Calculated properties

the aqueous cleavage of the Ge-H bond of Ge(GeH3)2(OH)-H (a cluster model of germanium) by OH⁻, 3 further explicit waters, etchant at 1 mol/L, associative path by r2SCAN-D4/SMD//B3LYP-D4 (remark: this method missed its lab check) => free energy of the pre-reaction complex with respect to the isolated reactants at 25 °C 6.9 kJ mol⁻¹, free energy of TS1 (Ge–O formation with H transfer) relative to the isolated reactants at 25 °C 32.4 kJ mol⁻¹, relative free energy ΔG of the adduct IM1 at 25 °C (separated reactants taken as zero) 28.3 kJ mol⁻¹, relative Gibbs energy ΔG of INT2 (bond cleaved, incoming group bound to the central atom, 25 °C, separated reactants as zero) 80.9 kJ mol⁻¹, Gibbs free energy of TS3 (H transfer) relative to the separated reactants at 25 °C 74.9 kJ mol⁻¹, relative Gibbs energy of the post-reaction complex (25 °C, separated reactants as zero) -16.7 kJ mol⁻¹
aqueous reaction Si(OH)3-N(SiH3)2 + HF + H3O⁺ (Si–N cleavage, silicon nitride cluster model), 3 further explicit waters, etchant at 1 mol/L, its parts already together, associative path by PBE0-D3(BJ)/SMD//B3LYP-D4 (remark: this method missed its lab check) => free energy of the pre-reaction complex with respect to the isolated reactants at 25 °C 20.7 kJ mol⁻¹, ΔG(separated reactants → TS1) for Si-F formation with 2 H transfers at 25 °C 60.2 kJ mol⁻¹, ΔG(separated reactants → intermediate adduct) at 25 °C 8.6 kJ mol⁻¹, Gibbs free energy change ΔG on going from the separated reactants to the second TS (Si–N scission) at 25 °C 21.5 kJ mol⁻¹, relative Gibbs energy of the post-reaction complex (25 °C, separated reactants as zero) -28.8 kJ mol⁻¹
Si–O bond-breaking reaction Si(OH)3-OGe(OH)3 + F⁻ in water (SiGe oxide cluster model), 3 further explicit waters, etchant at 1 mol/L, associative path by LC-ωPBE-D3(BJ)/SMD//B3LYP-D4 (remark: this method missed its lab check) => free energy of the pre-reaction complex with respect to the isolated reactants at 25 °C 9.5 kJ mol⁻¹, ΔG_TS1 relative to the sum of the isolated reactants (Si–F bond making, T = 25 °C) 41.9 kJ mol⁻¹, ΔG(separated reactants → intermediate adduct) at 25 °C 19.9 kJ mol⁻¹, Gibbs free energy change ΔG on going from the separated reactants to the second TS (Si–O scission) at 25 °C 62.7 kJ mol⁻¹, relative Gibbs energy of the post-reaction complex (25 °C, separated reactants as zero) 31.1 kJ mol⁻¹
Si–O bond cleavage in SiH2(OH)–OSiH3 (HSQ cluster model) by OH⁻ in aqueous solution, 3 further explicit waters, etchant at 1 mol/L, associative path by ωB97M-V/C-PCM//B3LYP-D4 (remark: this method missed its lab check) => free energy of the pre-reaction complex with respect to the isolated reactants at 25 °C -13.4 kJ mol⁻¹, ΔG(separated reactants → TS1) for Si-O formation with 2 H transfers at 25 °C 26.2 kJ mol⁻¹, ΔG(separated reactants → intermediate adduct) at 25 °C -0.3 kJ mol⁻¹, Gibbs free energy change ΔG on going from the separated reactants to the second TS (Si–O scission) at 25 °C 14.0 kJ mol⁻¹, relative Gibbs energy of the post-reaction complex (25 °C, separated reactants as zero) -17.9 kJ mol⁻¹
HF attack on a Ge(OH)3-OGe(OH)3 cluster representing GeO2 with Ge–O bond rupture in aqueous medium, 3 further explicit waters, etchant at 1 mol/L, associative path by ωB97M-V/SMD//B3LYP-D4 (remark: this method missed its lab check) => free energy of the pre-reaction complex with respect to the isolated reactants at 25 °C 11.0 kJ mol⁻¹, ΔG_TS1 relative to the sum of the isolated reactants (Ge–F bond making, T = 25 °C) 32.7 kJ mol⁻¹, relative free energy ΔG of the adduct IM1 at 25 °C (separated reactants taken as zero) 19.6 kJ mol⁻¹, relative Gibbs energy of the adduct INT2 (25 °C, separated reactants as zero) 8.2 kJ mol⁻¹, Gibbs free energy change from the isolated reactants to transition state 3 (germanium–oxygen bond scission) at 25 °C 19.4 kJ mol⁻¹, relative Gibbs energy of the post-reaction complex (25 °C, separated reactants as zero) 3.9 kJ mol⁻¹
OH⁻ attack on an In(OH)F(H2O)-OIn(OH)2(H2O) cluster representing In2O3 with In–O bond rupture in aqueous medium, 3 further explicit waters, etchant at 1 mol/L, hydrolysis by LC-ωPBE-D3(BJ)/SMD//B3LYP-D4 (remark: this method missed its lab check; includes the metal's uptake of water; the metal may hold too few waters; forms with a further bridge, which can be much lower, were left out) => free energy of the pre-reaction complex with respect to the isolated reactants at 25 °C -71.7 kJ mol⁻¹, ΔG‡ (In–O cleavage, 25 °C, vs. separated reactants) -38.7 kJ mol⁻¹, relative Gibbs energy of the post-reaction complex (25 °C, separated reactants as zero) -54.2 kJ mol⁻¹
aqueous cleavage of the In-O bond of In(OH)2(H2O)-OSn(OH)3 (a cluster model of an oxide of In, Ga, Zn or Sn, such as IGZO or ITO) by HF with H3O⁺, 3 further explicit waters, etchant at 1 mol/L, its parts already together, a path on which the metal first binds the new group by ωB97M-V/SMD//B3LYP-D4 (remark: this method missed its lab check; includes the metal's uptake of water; the metal may hold too few waters; forms with a further bridge, which can be much lower, were left out) => free energy of the pre-reaction complex with respect to the isolated reactants at 25 °C -160.3 kJ mol⁻¹, ΔG_TS1 relative to the sum of the isolated reactants (In–F bond making, T = 25 °C) -125.0 kJ mol⁻¹, relative free energy of the pre-cleavage intermediate carrying a new non-aqua ligand on the metal (25 °C, sum of isolated reactants set to zero) -181.4 kJ mol⁻¹, Gibbs free energy change ΔG on going from the separated reactants to the second TS (In–O scission) at 25 °C -124.3 kJ mol⁻¹, relative Gibbs energy of the post-reaction complex (25 °C, separated reactants as zero) -160.5 kJ mol⁻¹
the aqueous oxidation of the Ge-S bond of GeH2(OH)-SGeH3 (a cluster model of GeS2) by Br2, 3 further explicit waters, etchant at 1 mol/L, multistep oxidation by r2SCAN-D4/SMD//B3LYP-D4 (remark: this method missed its lab check) => free energy of the pre-reaction complex with respect to the isolated reactants at 25 °C 28.2 kJ mol⁻¹, relative Gibbs free energy of Int1 (bond unbroken, 25 °C, separated reactants = 0) -14.2 kJ mol⁻¹, relative Gibbs energy ΔG of INT2 (bond cleaved, incoming group bound to the central atom, 25 °C, separated reactants as zero) -36.4 kJ mol⁻¹, relative Gibbs energy of IM3 at 25 °C (bond broken, new group bound to the center, separated reactants = 0) -38.3 kJ mol⁻¹, relative Gibbs energy of the post-reaction complex (25 °C, separated reactants as zero) -50.5 kJ mol⁻¹